Within GGA-PBEsol, La,Gd-codoped polar orthorhombic (Pca2_1) HfO2 with La on 3.12% and Gd on 3.12% of the cation sites and compensating vacancies on 1.56% of the O sites (unstressed, one Hf30LaGdO63 SQS, uniform polarization inversion, SA-type oxygen displacement across the cation planes, Pbcm structure on the path) (remark: the same calculation in r2SCAN+rVV10 missed its lab check; real films switch at far lower fields) is found to have an intrinsic coercive field from the path's steepest slope (forward) of 18.3 MV/cm and an intrinsic coercive field from the path's steepest slope (backward) of 18.5 MV/cm. Within HSE06 ΔSCF on r²SCAN+rVV10 geometries, a Xe atom (no bond to the surface) of reacted XeF2 (split into Xe (with no bond to the surface) and 2 × F (on Si)) on dimerized Si(100) (2×1) with a monolayer of F, one on each dimer atom (at a coverage of 0.85/nm²) (remark: its lab check passed, but had no case like this; other products may be lower) is found to have a core-level Xe 3d5/2 binding energy (from the vacuum level of the adsorbate-free surface, calibrated to one measured line) of 675.57 eV. An O atom (neighbours Ga at 1.80 Å (which has 4 O), Zn at 1.92 Å (4 O), In at 2.09 Å (6 O)) in amorphous phase of InGaZnO4 (3 K/ps quench) (melt-quench model no. 2, without defects) was studied in HSE06 ΔSCF on r²SCAN geometries (remark: not checked against measurements; a learned potential made the glass), where its core-level O 1s binding-energy shift (relative to its element's mean in the defect-free film) equals -0.14 eV. the gas-phase dissociative ionization e⁻ + SiH3(dmae) → SiH2(dmae) + H⁺ + 2 e⁻ (dmae: 2-dimethylaminoethoxo) was studied in B2GP-PLYP-D3(BJ)//ωB97X-D3(BJ) (remark: not checked against measurements), where its thermochemical threshold energy at 0 K equals 17.33 eV. An O atom (bonded to 1 In, 1 Ga and 2 Zn; to 2 Ga and 1 Zn without the defect; 3.82 Å from the defect) at interstitial H (charge -1; as a hydroxyl; nearest metals Ga at 2.4 Å, In at 2.7 Å, In at 2.8 Å, Ga at 3.1 Å and Zn at 3.4 Å) in non-crystalline In–Ga–Zn oxide with [In]:[Ga]:[Zn] = 1:3:2 was studied in r²SCAN (remark: not checked against measurements; a learned potential made the glass; metals trap two of the electrons, and in HSE06 such forms are almost never as stable as charge +1; without the cell's charged background, about 0.2 eV higher per unit of positive charge; with the core hole its sign may differ), where its initial-state O 1s binding-energy shift (relative to its element's mean in the defect-free film) equals -0.23 eV and its initial-state O 1s binding-energy shift (relative to the same atom without the defect) equals -0.34 eV. The etch step CF3I(g) → CF3 (on 1 Hf and 1 O) + I (on 1 Hf) (CF3I breaking its C-I bond) on bare a-HfO2 (1.19 nm² supercell) was studied in ωB97M-V//r²SCAN+rVV10 (remark: not checked against measurements; one patch of a glass that a learned potential made), where its adsorption energy before reaction (negative if bound) equals -0.92 eV and its reaction energy (from the separated reactants to the product) equals -2.29 eV. TiO2 with a rutile-type crystal structure ((100) film strained 25% of the way to the lattice of RhO2, space group Pnnm, the ideal rutile cell's axes, single domain at 0 K and fixed strain) was studied in r²SCAN+rVV10 with PBEsol's Born charges and ε∞ (remark: this method missed its lab check; functionals disagree on whether it's polar; undoped rutile TiO2 comes out much too soft), where its permittivity between fields of ±1 MV/cm (normal to the film) equals 247, its polarization induced by 1 MV/cm (normal to the film) equals 21.81 μC/cm² and its energy density stored at 1 MV/cm (normal to the film) equals 9.01 J/cm³. a neutral Mn atom interacting with a neutral Pb atom in vacuum (lowest-energy state found, with respect to the isolated atoms) was studied in scalar-relativistic LDA (remark: not checked against measurements; lacks spin-orbit coupling, which matters here), where its interaction energy (1 Å apart) equals 186.8 eV, its interaction energy (1.1 Å apart) equals 122.5 eV, its interaction energy (1.2 Å apart) equals 80.36 eV, its interaction energy (1.3 Å apart) equals 52.62 eV, its interaction energy (1.4 Å apart) equals 33.90 eV and its interaction energy (1.5 Å apart) equals 21.73 eV. Within HSE06 ΔSCF on r²SCAN geometries, an O atom (neighbours Ga at 1.81 Å (which has 4 O), Ga at 1.87 Å (6 O), Ga at 1.93 Å (5 O)) in amorphous In-Ga oxide (In:Ga = 1:2) (defect-free, quenched sample 2) (remark: not checked against measurements; a learned potential made the glass) is found to have a core-level O 1s binding-energy shift (relative to its element's mean in the defect-free film) of 0.23 eV. a neutral Y atom interacting with a neutral Bi atom in vacuum (lowest-energy state found, with respect to the isolated atoms) was studied in scalar-relativistic MP2 (remark: not checked against measurements; lacks spin-orbit coupling, which matters here; less sure, as one determinant describes the pair poorly), where its interaction energy (1.8 Å apart) equals 13.28 eV. splitting of Al(C2H5)2Cl* into Al(C2H5)Cl* and C2H5* on Al-terminated γ-TiAl(110) was studied in harmonic transition-state theory on optB88-vdW//rev-vdW-DF2 (remark: the same calculation in rev-vdW-DF2 missed its lab check on barriers), where its log10 of the forward rate constant in s⁻¹ (200 °C) equals 12.0, its log10 of the forward rate constant in s⁻¹ (300 °C) equals 12.1, its log10 of the forward rate constant in s⁻¹ (400 °C) equals 12.2, its log10 of the backward rate constant in s⁻¹ (300 °C, per site at unit coverages) equals 10.7 and its log10 of the reaction probability per collision from the gas (300 °C) equals 0.0. the gas-phase dissociative ionization e⁻ + AlFI → AlI + F⁺ + 2 e⁻ was studied in ωB97M-V//ωB97X-D3(BJ) (remark: not checked against measurements), where its thermochemical threshold energy at 0 K equals 21.96 eV. Within r²SCAN-D4//ωB97X-D3(BJ), the reaction C2F5CH=CH2(g) → CH2CHCF2CF2(g) + F(g) (parent molecule: 3,3,4,4,4-pentafluoro-1-butene) (remark: not checked against measurements) is found to have a bond dissociation energy at 0 K of 5.21 eV. Within r²SCAN, Cl_O in amorphous In-Zn oxide (In:Zn = 1:1) (O site originally coordinated by Zn (1.95 Å) and two In (2.05 and 2.11 Å)) (remark: a learned potential made the glass; not checked against measurements; one site in one model; includes a lasting rearrangement of the glass) is found to have a reaction energy of filling the O vacancy (negative if favourable) (from ½Cl2, charge 0 when empty and +1 when filled, Fermi level at the conduction band minimum) of -2.34 eV and a reaction energy of filling the O vacancy (negative if favourable) (from ½Cl2, charge +2 when empty and +1 when filled, Fermi level at the conduction band minimum) of -1.84 eV. A phosphorus atom occupying an oxygen lattice site in B-niobium(V) oxide (C2/c) (site 4e (2 × Nb, mean bond length 1.93 Å)) was studied in r²SCAN with HSE06 band edges (remark: a lower state may be missing; a further charge may be stable; this method missed its lab check), where its lowest stable charge equals -1 e. Within ωB97M-V//ωB97X-D3(BJ), the removal of one hydrogen atom from an isolated BH3(PH3) molecule to leave BH2(PH3) (remark: not checked against measurements) is found to have a bond dissociation energy at 0 K of 3.94 eV. Within r²SCAN+rVV10, the ligand transfer F* + SiCl4 → Cl* + SiFCl3, which hands Cl to a top Zr atom (originally bonded to 6 F) on β-ZrF4(100) (1.54 nm² cell) (remark: not checked against measurements; the product has a lower form) is found to have a reaction energy (from the separated reactants to the separated products) of 0.04 eV and a desorption energy of the gaseous product of 0.76 eV. Disorder due to antisite defects in IrAl (Pm-3m) (degree of long-range order η = 0.75, 1 for perfect order, 0 for a random alloy) was studied in GGA-PBEsol (remark: a cell changed shape, which a film might not allow), where its density equals 13.2 g/cm³ and its volume change from the perfect crystal with as many sites (uncertain by 0.5 points or more) equals 3.0 %. Within r²SCAN, fcc Ir Σ3(111)[1-10] symmetrical tilt grain boundary with N solute (most stable site, solute coverage of 1 atom per 0.77 nm²) is found to have a shortest N-Ir distance from the solute of 1.90 Å, a Bader charge of the N solute of -0.93 e and a Voronoi volume of the N solute of 10.3 Å³. the BCl3/Mo(111) adsorption system was studied in optB88-vdW//rev-vdW-DF2 (remark: the same calculation in rev-vdW-DF2 missed its lab check on binding energies), where its harmonic free energy of adsorption at 10 Pa (200 °C) equals -1.42 eV, its harmonic free energy of adsorption at 10 Pa (300 °C) equals -1.18 eV and its harmonic free energy of adsorption at 10 Pa (400 °C) equals -0.94 eV. The reaction O-Zr(C5H5)(NMe2)2* + H → O-Zr(C5H5)(NMe2)* + HNMe2 (ligand's removal by a hydrogen atom; following O-H* + ZrCp(NMe2)3 → O-Zr(C5H5)(NMe2)2* + HNMe2; the grafted Zr is bonded to one O of the surface) on OH-terminated α-cristobalite SiO2(101), 4.9 single SiOH/nm² (1.63 nm² supercell) was studied in RPBE//r²SCAN+rVV10 (remark: not checked against measurements; the surface has already gained unpaired spins), where its adsorption energy before reaction (negative if bound) equals -0.31 eV. the reaction SiHF* → SiH* + F* on Si-terminated C54-TiSi2(111) was studied in harmonic transition-state theory on r²SCAN+rVV10//rev-vdW-DF2 (remark: the same calculation in rev-vdW-DF2 missed its lab check on barriers; the surface itself rearranges), where its log10 of the forward rate constant in s⁻¹ (200 °C) equals 2.5, its log10 of the forward rate constant in s⁻¹ (300 °C) equals 4.2, its log10 of the forward rate constant in s⁻¹ (400 °C) equals 5.4 and its log10 of the backward rate constant in s⁻¹ (300 °C, per site at unit coverages) equals 7.9. V_O in amorphous In-Ga-Zn-O (In:Ga:Zn = 5:1:6 at. ratio) (simulation cell of 162 atoms, sample ID 4) was studied in HSE06 (relaxed in HSE06) + transition-state theory with r²SCAN prefactors (remark: a learned potential made the glass; not checked against measurements), where its log10 of the defect's diffusivity in cm²/s (at 100 °C, Fermi level at the conduction band minimum, with trapping at charge 0) equals -18.9, its log10 of the defect's diffusivity in cm²/s (at 200 °C, Fermi level at the conduction band minimum, with trapping at charge 0) equals -15.2, its log10 of the defect's diffusivity in cm²/s (at 300 °C, Fermi level at the conduction band minimum, with trapping at charge 0) equals -12.7 and its log10 of the defect's diffusivity in cm²/s (at 400 °C, Fermi level at the conduction band minimum, with trapping at charge 0) equals -11.0. Within DFT-LDA, HfO2:Al,Ti (antipolar Pbca, Al = 6.25% of cations, Ti = 3.12% of cations, compensating V_O = 1.56% of O sites) (no applied stress, one SQS realization with cell contents Hf29Al2TiO63) (remark: not checked against measurements) is found to have an energy relative to the polar Pca21 phase of -10.2 meV per formula unit. the aqueous [CuBr(H2O)3] complex (tetrahedral geometry, singlet state) was studied in B3LYP-D4/C-PCM with 12 explicit outer waters, where its mean bond length from Cu to Br equals 2.402 Å, its mean bond length from Cu to water equals 2.223 Å, its number of hydrogen bonds donated to the outer waters equals 6 and its number of hydrogen bonds accepted from the outer waters equals 6. Within r²SCAN+rVV10//rev-vdW-DF2, SiClI2 surface species on a TaSi2(10-12) slab with silicon termination (remark: the same calculation in rev-vdW-DF2 missed its lab check) is found to have a formation energy (against HCl(g), SiH4(g), HI(g) and H2(g)) of -3.51 eV. Vacancy-assisted copper migration in Ti2AlN (P6_3/mmc) (occupying the Al lattice site, associated with a missing Al atom) was studied in optB86b-vdW on r²SCAN geometries (remark: the same calculation in r2SCAN missed its lab check; diffusion in real samples may be far faster), where its activation energy of diffusion with equilibrium vacancies (against bulk Al) equals 3.94 eV. Within B2GP-PLYP-D3(BJ)//ωB97X-D3(BJ), the gas-phase DEA channel Rh(NH2)(OAc)2 + e⁻ → Rh(OAc)2 + NH2⁻ (remark: not checked against measurements) is found to have a thermochemical threshold energy at 0 K of 1.34 eV. Within rev-vdW-DF2, N2* → 2 N* on Co/Si-terminated CoSi2(110) (remark: not checked against measurements) is found to have a reaction energy (each species adsorbed separately) of -0.05 eV. the gas-phase reaction TaH2 → TaH + H was studied in ωB97M-V//PBE0-D3(BJ) (remark: not checked against measurements; spin-orbit coupling is treated only roughly; a ground state's spin is unsure), where its bond dissociation enthalpy at 298 K equals 294.0 kJ/mol, its Gibbs energy of reaction at 298 K and 1 bar equals 268 kJ/mol, its Gibbs energy of reaction at 500 K and 1 bar equals 250 kJ/mol and its Gibbs energy of reaction at 700 K and 1 bar equals 231 kJ/mol. Within PBE0-D3(BJ)/SMD//B3LYP-D4, the aqueous cleavage of the Si-N bond of Si(NH2)2-NH in the ring Si(NH2)2NH(SiH2NH) (a cluster model of silicon nitride) by water (helped by H3PO4) (3 further explicit waters, etchant at 1 mol/L, associative path) (remark: this method missed its lab check) is found to have a Gibbs energy of the reactant complex relative to the separated reactants (25 °C) of -7.3 kJ/mol, a Gibbs energy of the first transition state relative to the separated reactants (Si-O forms, 25 °C) of 7.5 kJ/mol, a Gibbs energy of the first intermediate relative to the separated reactants (adduct, 25 °C) of -39.7 kJ/mol, a Gibbs energy of the second transition state relative to the separated reactants (2 H transfers, 25 °C) of -41.9 kJ/mol, a Gibbs energy of the second intermediate relative to the separated reactants (adduct, 25 °C) of -90.2 kJ/mol and a Gibbs energy of the third transition state relative to the separated reactants (2 H transfers, 25 °C) of -68.6 kJ/mol. the Σ31 (651)[-111] symmetric tilt grain boundary in CsCl-type RhAl was studied in r²SCAN (remark: not checked against measurements), where its work of separation equals 2.86 J/m².